Calculated properties

- 3C-SiC in F-43m, Sc on Si's site, in its lowest form at each charge: HSE06 (remark: not checked against measurements) change in charged-state formation energy at EF = VBM, q = -1, hydrostatic ΔV/V = -1.5% 222 meV, change in charged-state formation energy at EF = VBM, q = -1, hydrostatic ΔV/V = +1.5% -218 meV, formation energy shift for q = -1 at EF = EV under -2% in-plane biaxial strain on (001), energetically preferred orientation 280 meV, formation energy shift for q = -1 at EF = EV under +2% in-plane biaxial strain on (001), energetically preferred orientation -562 meV, strain-induced shift in formation energy for the lowest-energy defect orientation, uniaxial stress along [110], -1% strain, q = -1, EF = E_VBM 29 meV, strain-induced shift in formation energy for the lowest-energy defect orientation, uniaxial stress along [110], +1% strain, q = -1, EF = E_VBM -148 meV
- ligand-loss step Al(N(CH3)2)Cl_ads → AlCl_ads + N(CH3)2_ads on the Al/Ru-terminated RuAl(110) slab: optB88-vdW//rev-vdW-DF2 (remark: this method puts whole depositions too far uphill) ΔE_rxn (species adsorbed separately) 0.33 eV
- the (30-34) twin boundary in WC-type TaN: PBEsol + Landauer transport (remark: the same calculation in r2SCAN missed its lab check on pure metals' clean boundaries; a lower structure may exist; sensitive to the cell, as the crystal has few channels) AR 106 fΩ m², mean probability of electron backscattering at the interface 80.3 %, area-normalised Landauer conductance, G/A 0.007593 ×10¹⁵ S/m²
- a-InGaZnO (In:Ga:Zn = 5:1:6), O atom (bonded to 2 In and 2 Zn; 3.71 Å from the defect) at interstitial H (charge +1; as a hydroxyl; nearest metals In at 2.6 Å, In at 2.7 Å, In at 2.7 Å, Zn at 2.9 Å and Ga at 2.9 Å): HSE06 on r2SCAN geometries (remark: such values missed their lab check; a learned potential made the glass; includes a lasting rearrangement of the glass) ¹⁷O quadrupole coupling C_Q (eQV_zz/h) 6.53 MHz
- Al_4/TiC(100) (clean surface), most stable isomer lying flat on the surface: r2SCAN+rVV10 shortest intracluster Al–Al distance 2.59 Å, minimum distance to surface C atoms 1.99 Å, net Hirshfeld spin moment of the cluster 0.0 μB, cluster adhesion energy referenced to the unrelaxed gas-phase cluster in its supported shape (positive means bound) 8.72 eV
- the reaction Sc(Me-amd)Cp2* → Sc(Me-amd)(Cp)* + (Cp)* on Sc/Si-terminated ScSi(010) (axes c < a < b), Me-amd: N,N'-dimethylacetamidinate: harmonic transition-state theory on optB88-vdW//rev-vdW-DF2 (remark: the same calculation in rev-vdW-DF2 missed its lab check on barriers) log10 of the reverse rate constant in s⁻¹ at 300 °C, per site at unit coverages 4.9, log10 γ at 300 °C, γ = reaction probability per gas-surface collision 0.0
- amorphous Ga-Zn oxide (Ga:Zn = 1:2), O atom (bonded to 4 Zn; 2.97 Å from the defect) at interstitial H (charge -1; as H on metal; nearest metals Zn at 1.7 Å, Zn at 1.8 Å, Zn at 1.9 Å, Zn at 2.6 Å and Zn at 3.3 Å): HSE06 on r2SCAN geometries (remark: such values missed their lab check; a learned potential made the glass; usually not the lowest form at this charge) ¹⁷O quadrupole coupling C_Q (eQV_zz/h) 3.69 MHz
- Si-terminated bare CoSi2(111) surface (outermost trilayer Si-Co-Si), Si atom (bonded to 3 H and N) of intact adsorbed SiH3(NMe2), areal coverage of 0.91 per square nanometer: RPBE ΔSCF on r2SCAN+rVV10 geometries (remark: its lab check passed, but had no case like this; at best metastable, as a reacted form is lower) Si 2p3/2 binding energy (referenced to the Fermi level, calibrated to one measured line) 101.28 eV, ΔBE(Si 2p3/2) vs. the substrate peak 1.78 eV
- free-standing GeO2(100) (α-PbO2-type parent phase, Pbcn, No. 60, thickness of 6 cation layers), Miller indices referred to a 4.3 × 5.3 × 4.8 Å cell, 1 HF adsorbed per 25 Å² surface cell on each side: one-shot HSE06 on r2SCAN+rVV10 orbitals and geometries (remark: not checked against measurements) surface energy σ (mean of both faces, relative to the crystal and free HF at 0 K) 0.3 J m-2, ΔE vs. bulk rutile (P42/mnm) + free HF at 0 K 207.2 meV per cation, bulk transformation energy from rutile (P42/mnm) to the polymorph from which the slab was cut 115 meV per cation, mean HF uptake energy per molecule, relative to the adsorbate-free film (negative if downhill) -2.052 eV
- gaseous SbCl2(OiPr), name: dichloro(isopropoxo)antimony: binary-encounter-Bethe (BEB) theory on Hartree-Fock orbitals with an ωB97M-V threshold (remark: not checked against measurements) electron energy at the peak of the ionisation cross section 74 eV
- non-crystalline SiO2 carrying 4.1 fluorine atoms per nm² of surface, Hf atom (bonded to 4 O, and to O of the surface) of intact adsorbed Hf(OMe)4, areal coverage of 0.69 per square nanometer: r2SCAN on r2SCAN+rVV10 geometries (remark: one small patch, and a learned potential made the glass; the surface is metastable, as it has a lower form; at best metastable, as a reacted form is lower) ground-state Bader charge of Hf 2.59 e, Q_Bader of Hf (final state, incl. core-hole charge) 2.75 e, adsorbate's uptake of Bader electrons in response to core ionisation (overstates the charge transfer) 0.14
- single Ag adatom at a close-packed step on vicinal Pt(100): RPBE step-foot site energy referenced to the terrace -0.097 eV
- zincblende Si0.5Ge0.5, phosphorus substitutional on germanium next to an antimony substitutional on silicon, an ordered alloy, charge +1, spin 1/2, about C3v symmetry, nucleus: Sb with 3 Ge at 2.61 Å and 1 P at 2.76 Å, part of the defect, 2.76 Å from the atom with the most spin: DD-PBE0 on HSE06 geometries ¹²¹Sb NQCC -145 MHz, Voronoi spin population of the atom 0.202 electrons
- baddeleyite-type hafnium oxide, lanthanum substitutional on hafnium next to a niobium substitutional on hafnium, ground-state structure at each charge state q: HSE06 (remark: the supercell may bias an open shell's anisotropy; not checked against measurements) biaxial strain coefficient of the formation energy ((001) plane, tensile strain positive) in charge state +1, Fermi energy at the valence-band maximum -127 meV/%, first derivative of the defect formation energy with respect to tensile strain, [100] uniaxial stress, q = +1, Fermi level pinned at the top of the valence band 7 meV/%
- ordered Mg0.75Cd0.25Te in P-43m, rhenium substitutional on cadmium, chemically ordered alloy: r2SCAN+rVV10 (remark: this charge state isn't settled) Q_Bader(Re), q = +3 0.54 e, Q_Bader(Re), q = +2 0.49 e, Q_Bader(Re), q = +1 0.55 e, Q_Bader(Re), q = 0 0.37 e, Q_Bader(Re), q = -1 0.18 e
- surface reaction (CH3)3CNH2(ads) → (CH3)3CNH(ads) + H(ads) on Mo(110) precovered with 2.3 ethylcyclopentadienyl groups per nm², slab cell with a surface area of 1.75 nm²: r2SCAN+rVV10//rev-vdW-DF2 (remark: the same calculation in rev-vdW-DF2 missed its lab check on clean surfaces' barriers; any barrier to entering the layer is left out) ETS − E(gas-phase reactant) -0.08 eV